First-principles data

According to DFT (PBEsol), Ag2 Cu2 Rh3 (space group I4mm, #107) has a DOS within ~0.2 eV of EF of 0.975 states/eV per atom.

At the SevenNet-0 (machine-learned potential) level, Cu6 Se1 (space group R3̄m, #166) (remark: doubtful: it relaxed to a cell whose proportions differ from the given one's by over 8%) shows a ΔEf of 0.11 eV/atom.

At the RS-DDH level, C6H6IP (space group P21/m) (at 2 GPa) shows a computed minimum vertical band gap of 4.559 eV.

At the DFT (PBEsol) level, Ba2MgSeO6 (space group Fm-3m) (+2.4% biaxial strain in the (001) plane) shows a computed band-gap energy of 0.68 eV.

At the DFT (PBEsol) level, Co2 Rh3 Ru3 (space group Pmm2, #25) shows a computed band-gap energy of 0.00 eV.

According to rSCAN, Ca1 Ge3 Ni3 O12 Si1 (space group R3̄, #148) has a maximum atom-resolved spin moment of 1.671 Bohr magnetons.

According to HSE06 hybrid DFT, Te4 V5 (space group I4/m, #87) (remark: doubtful) has a magnetic moment per atom of 1.00 μB/atom.

At the HSE06 hybrid DFT level, Mg4 S7 Sn3 (space group Imm2, #44) shows a computed band-gap energy of 0.62 eV.